Computed values

1. tetragonal RhPt12Sb3 (rhodium platinum antimonide) [P4/mmm]: r²SCAN average Bader volume of Rh 13.9 Å3, average Bader volume of Pt 16.8 Å3, average Bader volume of Sb 15.2 Å3
2. orthorhombic Ba2Pd5Ag5 intermetallic [Pmmm]: r²SCAN average Bader volume of Ba 25.2 Å3, average Bader volume of Pd 20.8 Å3, average Bader volume of Ag 18.9 Å3
3. Zr3Ti3NiSb2 [P-62m]: r²SCAN average Bader volume of Zr 17.3 Å3, average Bader volume of Ti 13.4 Å3, average Bader volume of Ni 22.4 Å3, average Bader volume of Sb 30.5 Å3
4. tetragonal Ta5W4Ir intermetallic [P4/mmm]: r²SCAN average Bader volume of Ta 14.3 Å3, average Bader volume of W 18.8 Å3, average Bader volume of Ir 20.4 Å3
5. orthorhombic Au5Zn2Al intermetallic [Pbam]: r²SCAN average Bader volume of Au 20.2 Å3, average Bader volume of Zn 11.4 Å3, average Bader volume of Al 6.0 Å3
6. tetragonal MoFeIr6 intermetallic [P4/mmm]: r²SCAN average Bader volume of Mo 11.2 Å3, average Bader volume of Fe 9.3 Å3, average Bader volume of Ir 15.4 Å3
7. tetragonal V4Ir5Ga intermetallic [P4/mmm]: r²SCAN average Bader volume of V 9.1 Å3, average Bader volume of Ir 18.2 Å3, average Bader volume of Ga 10.2 Å3
8. monoclinic Ba4Ge2Bi5 [P2/m]: r²SCAN+rVV10 average Bader volume of Ba 29.7 Å3, average Bader volume of Ge 30.5 Å3, average Bader volume of Bi 42.1 Å3